DFT results

When Y5MgAu6 (space group Immm, No. 71) is calculated with r2SCAN, the minimum Y–Au interatomic distance is 3.03 Å and the minimum Mg–Au interatomic distance is 3.06 Å.
We ran r2SCAN+rVV10 on CsAuPSeS2 (space group C2/m, No. 12) and found that its minimum P–S interatomic distance is 2.07 Å, its minimum P–Se interatomic distance is 2.14 Å, its minimum Au–S interatomic distance is 2.30 Å and its minimum Cs–S interatomic distance is 3.60 Å.
When C20H22F4I2N4O2 (space group P-1, No. 2) is calculated with r2SCAN+rVV10, the minimum H–N interatomic distance is 1.02 Å, the minimum C–H interatomic distance is 1.08 Å, the minimum C–O interatomic distance is 1.24 Å, the minimum C–N interatomic distance is 1.33 Å, the minimum C–F interatomic distance is 1.34 Å and the C–C nearest-neighbor distance is 1.38 Å.
We ran r2SCAN on NdDyS3 (space group Pnma, No. 62) and found that its minimum Dy–S interatomic distance is 2.74 Å and its minimum Nd–S interatomic distance is 2.82 Å.
We ran r2SCAN on La6Ga11NbO28 (space group C2, No. 5) and found that its minimum Ga–O interatomic distance is 1.80 Å, its minimum Nb–O interatomic distance is 1.99 Å and its minimum La–O interatomic distance is 2.38 Å.
When TcSe3O4 (space group Pm, No. 6) is calculated with r2SCAN+rVV10, the minimum Tc–O interatomic distance is 1.70 Å and the Se–Se nearest-neighbor distance is 2.31 Å.
We ran r2SCAN+rVV10 on Rb3ZrTe3 (space group C2/m) and found that its minimum Zr–Te interatomic distance is 2.77 Å, its Rb–Rb nearest-neighbor distance is 3.41 Å and its minimum Rb–Te interatomic distance is 3.46 Å.
When AgNiNpO6 (space group P-31c, No. 163) is calculated with r2SCAN+U, the minimum Ni–O interatomic distance is 1.99 Å, the minimum Np–O interatomic distance is 2.01 Å and the minimum Ag–O interatomic distance is 2.22 Å.
We ran r2SCAN on La3Cu4Sn4 (space group Immm, No. 71) and found that its Cu–Cu nearest-neighbor distance is 2.52 Å, its minimum Cu–Sn interatomic distance is 2.67 Å and its minimum La–Sn interatomic distance is 3.16 Å.
We ran r2SCAN on Mg8CoAg2 (space group Immm, No. 71) and found that its minimum Mg–Ag interatomic distance is 2.79 Å and its minimum Mg–Co interatomic distance is 2.83 Å.
When Zr4AlPN2 (space group P-6m2, No. 187) is calculated with r2SCAN, the minimum Zr–N interatomic distance is 2.28 Å, the minimum Zr–P interatomic distance is 2.63 Å and the minimum Zr–Al interatomic distance is 3.00 Å.
We ran r2SCAN on Y3Mg2Pd2 (space group Cmmm, No. 65) and found that its Pd–Pd nearest-neighbor distance is 2.74 Å, its minimum Mg–Pd interatomic distance is 2.80 Å, its minimum Y–Pd interatomic distance is 2.89 Å and its minimum Y–Mg interatomic distance is 3.35 Å.
When NbMo2B4 (space group Immm, No. 71) is calculated with r2SCAN, the B–B nearest-neighbor distance is 1.82 Å, the minimum Mo–B interatomic distance is 2.31 Å and the minimum Nb–B interatomic distance is 2.41 Å.
When MnGa2O4 (space group C2/m, No. 12) is calculated with r2SCAN+U, the minimum Ga–O interatomic distance is 1.90 Å and the minimum Mn–O interatomic distance is 2.16 Å.
When PdCu5Ga2 (space group Pbam, No. 55) is calculated with r2SCAN, the Cu–Cu nearest-neighbor distance is 2.54 Å, the minimum Cu–Ga interatomic distance is 2.55 Å and the minimum Pd–Ga interatomic distance is 2.59 Å.
When Sc5Pd4Al (space group P4/mmm, No. 123) is calculated with r2SCAN, the minimum Sc–Pd interatomic distance is 2.81 Å and the minimum Sc–Al interatomic distance is 2.94 Å.
We ran r2SCAN on Sc5NS4 (space group I4/mmm) and found that its minimum Sc–N interatomic distance is 2.11 Å and its minimum Sc–S interatomic distance is 2.54 Å.
When TaVBr6 (space group P-31m, No. 162) is calculated with r2SCAN+U+rVV10, the minimum Ta–Br interatomic distance is 2.57 Å and the minimum V–Br interatomic distance is 2.62 Å.
When Ac(OH)2Br (space group P21/m, No. 11) is calculated with r2SCAN, the minimum O–H interatomic distance is 0.97 Å, the minimum Ac–O interatomic distance is 2.54 Å and the minimum H–Br interatomic distance is 2.77 Å.
When C12H8F2N2 (space group P21/c) is calculated with r2SCAN+rVV10, the minimum C–H interatomic distance is 1.08 Å, the N–N nearest-neighbor distance is 1.26 Å, the minimum C–F interatomic distance is 1.35 Å and the C–C nearest-neighbor distance is 1.38 Å.
We ran r2SCAN on Mg3Ag4Al2 (space group C2/m, No. 12) and found that its minimum Ag–Al interatomic distance is 2.62 Å and its minimum Mg–Ag interatomic distance is 2.81 Å.
We ran r2SCAN+rVV10 on C11H16O6 (space group P21) and found that its minimum H–O interatomic distance is 0.97 Å, its minimum C–H interatomic distance is 1.09 Å and its minimum C–O interatomic distance is 1.21 Å.
We ran r2SCAN on Be2As2O7 (space group C2/c, No. 15) and found that its minimum Be–O interatomic distance is 1.59 Å and its minimum As–O interatomic distance is 1.64 Å.
We ran r2SCAN+rVV10 on RbHg5Br11 (space group C2/m, No. 12) and found that its minimum Hg–Br interatomic distance is 2.46 Å and its minimum Rb–Br interatomic distance is 3.40 Å.
When Rb2BaHgF8 (space group P2/m, No. 10) is calculated with r2SCAN, the minimum Hg–F interatomic distance is 2.07 Å, the minimum Ba–F interatomic distance is 2.61 Å and the minimum Rb–F interatomic distance is 2.74 Å.
We ran r2SCAN+rVV10 on Rb2Ag2GeS4 (space group C2/c) and found that its minimum Ge–S interatomic distance is 2.23 Å, its minimum Ag–S interatomic distance is 2.37 Å and its minimum Rb–S interatomic distance is 3.33 Å.
We ran r2SCAN on Dy2Te4SO14 (space group P-1) and found that its minimum S–O interatomic distance is 1.47 Å, its minimum Te–O interatomic distance is 1.84 Å and its minimum Dy–O interatomic distance is 2.16 Å.
We ran r2SCAN on TiCrGaC (space group P-3m1, No. 164) and found that its minimum Cr–C interatomic distance is 2.02 Å, its minimum Ti–C interatomic distance is 2.10 Å and its minimum Cr–Ga interatomic distance is 2.74 Å.
When Hf3Zr3AlBi2 (space group P-62m) is calculated with r2SCAN, the minimum Hf–Al interatomic distance is 2.70 Å, the minimum Hf–Bi interatomic distance is 2.99 Å and the minimum Zr–Al interatomic distance is 2.99 Å.
When IrPd3Sn4 (space group Pm, No. 6) is calculated with r2SCAN, the minimum Ir–Sn interatomic distance is 2.63 Å and the minimum Pd–Sn interatomic distance is 2.64 Å.
We ran r2SCAN+rVV10 on Rb2NiFeSe4 (space group Fddd, No. 70) and found that its minimum Ni–Se interatomic distance is 2.32 Å, its minimum Fe–Se interatomic distance is 2.34 Å and its minimum Rb–Se interatomic distance is 3.52 Å.
When Ca2Cu4Al5 (space group Fmmm, No. 69) is calculated with r2SCAN, the minimum Cu–Al interatomic distance is 2.47 Å and the minimum Ca–Cu interatomic distance is 3.05 Å.